Mg3Zn5O8 (space group No. 8)
functional: mBJ
computed widest gap near the Fermi level: 3.354 eV
computed gap between filled and empty levels: 3.354 eV

Mo2S3Te (space group No. 156), Se dopant on a Te site, site fraction 1/4
functional: r²SCAN+rVV10
computed widest gap near the Fermi level: 0.412 eV
computed gap between filled and empty levels: 0.412 eV

InAl3Sb4 (space group No. 38)
functional: PBEsol
computed widest gap near the Fermi level: 0.809 eV
computed gap between filled and empty levels: 0.809 eV

KNO3 (space group R3m), Sr substituting for K, 1 in 7
functional: PBE
computed widest gap near the Fermi level: 2.951 eV
computed gap between filled and empty levels: 0.000 eV

InGa2Al2As5 (space group No. 8)
functional: PBEsol
computed widest gap near the Fermi level: 0.224 eV
computed gap between filled and empty levels: 0.224 eV

NaAgClBr (space group No. 160), Pb dopant on an Ag site, 14.3% Pb substitution
functional: PBE
computed widest gap near the Fermi level: 2.385 eV
computed gap between filled and empty levels: 0.000 eV

layered hexagonal ScN
functional: PBE
computed widest gap near the Fermi level: 0.382 eV
computed gap between filled and empty levels: 0.382 eV
measured: ScN (Fm-3m): band gap = 0.9 eV

Hf2S3Se (space group No. 156)
functional: AM05
computed widest gap near the Fermi level: 0.579 eV
computed gap between filled and empty levels: 0.579 eV

WMoSTe3 (space group P3m1)
functional: PBE
computed widest gap near the Fermi level: 0.451 eV
computed gap between filled and empty levels: 0.451 eV

In2GaAlO6 (space group P-6m2), Pb substituting for Al, 1 in 4
functional: PBEsol
computed widest gap near the Fermi level: 0.861 eV
computed gap between filled and empty levels: 0.000 eV

GeSi3C4 (space group No. 156), As dopant on a C site (site 4 of 4), site fraction 1/16
functional: PBEsol
computed widest gap near the Fermi level: 0.250 eV
computed gap between filled and empty levels: 0.000 eV

Ag3AsSe4 (space group No. 121), Cd dopant on an Ag site (site 1 of 2), site fraction 1/12
functional: r2SCAN
computed widest gap near the Fermi level: 0.827 eV
computed gap between filled and empty levels: 0.000 eV

zinc-blende GaAs, Ge dopant on a Ga site, 6.25% Ge substitution
functional: rSCAN
computed widest gap near the Fermi level: 0.688 eV
computed gap between filled and empty levels: 0.000 eV
measured: undoped GaAs (F-43m): band gap = 1.43 eV (bulk)

cubic BaZrO3 (space group No. 221), Fe dopant on a Zr site, 25% Fe substitution
functional: PBE0
remark: doubtful
computed widest gap near the Fermi level: 2.024 eV
measured: undoped BaZrO3 (cubic perovskite, Pm-3m): band gap = 5.3 eV

TiSiO4 (space group No. 216), neutral Ti interstitial, 24-atom supercell
functional: PBEsol
computed widest gap near the Fermi level: 3.174 eV
computed gap between filled and empty levels: 0.156 eV

Ge6Si6SeN15 (space group R3)
functional: HSE06
computed widest gap near the Fermi level: 2.590 eV
computed gap between filled and empty levels: 0.000 eV

CsLaS2 (space group R-3m), under +2% of biaxial strain in the (0001) plane (on the ordered crystal's own axes)
functional: PBE
computed widest gap near the Fermi level: 2.530 eV
computed gap between filled and empty levels: 2.530 eV

Cu3BiS3 (space group P212121)
functional: PBEsol
computed widest gap near the Fermi level: 0.630 eV
computed gap between filled and empty levels: 0.630 eV
measured: optical gap = 1.4 eV (direct forbidden Tauc fit, optical absorption)

cubic spinel ZnIn2O4, neutral Zn-on-In antisite defect, 28-atom supercell
functional: HSE06
computed widest gap near the Fermi level: 2.096 eV
computed gap between filled and empty levels: 0.000 eV
net spin moment of the cell: 1 μB
largest spin moment on one atom: 0.156 μB

SnGe4SeTe4 (space group No. 8), neutral Ge vacancy (site 4 of 4), 30-atom supercell
functional: r2SCAN
computed widest gap near the Fermi level: 0.840 eV
computed gap between filled and empty levels: 0.000 eV

HfSTe, neutral Hf vacancy in a sheet, 36-atom simulation cell, biaxially strained in-plane by +2%
functional: PBE
computed widest gap near the Fermi level: 0.229 eV
computed gap between filled and empty levels: 0.199 eV

W2Mo2S5Se3 (space group No. 156)
functional: r²SCAN+rVV10
computed widest gap near the Fermi level: 0.761 eV
computed gap between filled and empty levels: 0.761 eV

wurtzite GaN
functional: HSE06@PBE
computed widest gap near the Fermi level: 2.925 eV
computed gap between filled and empty levels: 2.925 eV
measured: band gap = 3.4 eV (wurtzite, at Γ)

Li2NbBiO6 (space group R3), W substituting for Nb, 1 in 4
functional: PBEsol
computed widest gap near the Fermi level: 1.813 eV
computed gap between filled and empty levels: 0.000 eV